{"formula": "Fe2Ge2Mg2N", "sg": "No. 12", "case": "no spin", "xc": "r2SCAN meta-GGA", "calculated E_g [eV]": 0.00}
{"formula": "Bi2SbTe3", "sg": "No. 164", "xc": "HSE06 with spin-orbit coupling", "calculated E_g [eV]": 0.00}
{"formula": "cubic PbTiO3", "sg": "Pm-3m", "xc": "r²SCAN+rVV10", "calculated E_g [eV]": 1.90}
{"formula": "Hf6O35SeSr24", "sg": "No. 1", "xc": "HSE06 hybrid DFT", "calculated E_g [eV]": 4.49}
{"formula": "CrB-type zirconium monosilicide", "measured": "ZrSi (B27, Pnma): band gap = 0 eV (metallic, no gap)", "xc": "r2SCAN meta-GGA", "calculated E_g [eV]": 0.00}
{"formula": "Hf5Pb3", "sg": "No. 193", "xc": "r2SCAN meta-GGA", "calculated E_g [eV]": 0.00}
{"formula": "LaO32Zr15", "sg": "No. 1", "xc": "PBE0", "calculated E_g [eV]": 2.54}
{"formula": "LaYO2(O2)", "sg": "Cm", "xc": "DD-RSH-CAM with spin-orbit coupling", "calculated E_g [eV]": 6.94}
{"formula": "cadmium diarsenide", "sg": "No. 98", "measured": "band gap = 1.0 eV (tetragonal)", "xc": "r²SCANh", "calculated E_g [eV]": 1.07}
{"formula": "Na2LiAlP2", "sg": "Ibam", "xc": "DD-r²SCANH", "calculated E_g [eV]": 2.90}
{"formula": "Mg16Cr7SbN24", "sg": "Pm", "xc": "HSE06 hybrid DFT", "calculated E_g [eV]": 1.79}
{"formula": "CoH48Mn8Na7Sr8", "sg": "No. 1", "xc": "HSE06 hybrid DFT", "calculated E_g [eV]": 2.19}